Q: What does DFT-r2SCAN give for monoclinic Ni5Ga (space group C2/m, No. 12)?
A: The resistivity times mean free path along worst axis is 9.17 ×10⁻¹⁶ Ω m² and the spin polarisation of current is 55 %.

Task: estimate the DFT-r2SCAN result for tetragonal LaTiIr2Ga (space group I-4m2, No. 119).
Answer: resistivity times mean free path along worst axis 28.4 ×10⁻¹⁶ Ω m²

Task: estimate the DFT-r2SCAN result for rhombohedral Mg3Cu8Ge (space group R3m, No. 160).
Answer: resistivity times mean free path along worst axis 14.5 ×10⁻¹⁶ Ω m²

Task: estimate the DFT-r2SCAN result for hexagonal Y2Zn17 (space group P63/mmc, No. 194).
Answer: resistivity times mean free path along worst axis 21.6 ×10⁻¹⁶ Ω m²

Q: What does DFT-r2SCAN give for hexagonal ScCuZn (space group P-62m, No. 189)?
A: The resistivity times mean free path along worst axis is 15.8 ×10⁻¹⁶ Ω m².

Task: estimate the DFT-r2SCAN result for tetragonal Na4MgIn3 (space group P-4m2, No. 115).
Answer: resistivity times mean free path along worst axis 27.2 ×10⁻¹⁶ Ω m²

Task: estimate the DFT-r2SCAN result for hexagonal CuAgZn6 (space group P-6m2, No. 187).
Answer: resistivity times mean free path along worst axis 9.96 ×10⁻¹⁶ Ω m²

Task: estimate the DFT-r2SCAN result for tetragonal BaLa8Co4 (space group I4/m, No. 87).
Answer: resistivity times mean free path along worst axis 48.7 ×10⁻¹⁶ Ω m²

Task: estimate the DFT-r2SCAN result for tetragonal Ti3Au2Ga (space group P4/mmm, No. 123).
Answer: resistivity times mean free path along worst axis 26.2 ×10⁻¹⁶ Ω m² and spin polarisation of current 2 %

Q: What does DFT-r2SCAN give for orthorhombic CePtAl (space group Pnma, No. 62)?
A: The resistivity times mean free path along worst axis is 30.2 ×10⁻¹⁶ Ω m² and the spin polarisation of current is -17 %.

Task: estimate the DFT-r2SCAN result for orthorhombic Cu4Au (space group Immm, No. 71).
Answer: resistivity times mean free path along worst axis 9.48 ×10⁻¹⁶ Ω m²

Q: What does DFT-r2SCAN give for orthorhombic Ba2NiAu (space group Amm2, No. 38)?
A: The resistivity times mean free path along worst axis is 35.1 ×10⁻¹⁶ Ω m².

Task: estimate the DFT-r2SCAN result for rhombohedral Mn2RhN (space group R3m, No. 160).
Answer: resistivity times mean free path along worst axis 13.6 ×10⁻¹⁶ Ω m²

Task: estimate the r2SCAN+rVV10 result for 1T-SiTe2.
Answer: resistivity times mean free path along worst axis 92.2 ×10⁻¹⁶ Ω m²

Q: What does DFT-r2SCAN give for tetragonal FePd8 (space group I4/mmm, No. 139)?
A: The resistivity times mean free path along worst axis is 9.64 ×10⁻¹⁶ Ω m² and the spin polarisation of current is 32 %.

Task: estimate the DFT-r2SCAN result for hexagonal ThPtGa (space group P-62m, No. 189).
Answer: resistivity times mean free path along worst axis 40.4 ×10⁻¹⁶ Ω m²

Q: What does DFT-r2SCAN give for hexagonal BaIr4Ga6 (space group P-6m2, No. 187)?
A: The resistivity times mean free path along worst axis is 26.2 ×10⁻¹⁶ Ω m².

Q: What does DFT-r2SCAN give for monoclinic TiW4 (space group C2/m, No. 12)?
A: The resistivity times mean free path along worst axis is 12.1 ×10⁻¹⁶ Ω m².

Task: estimate the r2SCAN+rVV10 result for tetragonal Y2ScTe2 (space group P4/mbm, No. 127).
Answer: resistivity times mean free path along worst axis 59.1 ×10⁻¹⁶ Ω m²

Task: estimate the DFT-r2SCAN result for Ba6Sr7 (space group R-3m).
Answer: resistivity times mean free path along worst axis 132 ×10⁻¹⁶ Ω m² and spin polarisation of current 7 %

Q: What does DFT-r2SCAN give for Pd2NbGa (space group P4/mmm)?
A: The resistivity times mean free path along worst axis is 11.7 ×10⁻¹⁶ Ω m².

Task: estimate the DFT-r2SCAN result for Pt6TlSn (space group P4/mmm).
Answer: resistivity times mean free path along worst axis 22.2 ×10⁻¹⁶ Ω m²

Q: What does DFT-r2SCAN give for hexagonal Y5Ru19P12 (space group P-62m, No. 189)?
A: The resistivity times mean free path along worst axis is 71.8 ×10⁻¹⁶ Ω m².

Task: estimate the DFT-r2SCAN result for YTiNi (space group P4/nmm).
Answer: resistivity times mean free path along worst axis 15.5 ×10⁻¹⁶ Ω m²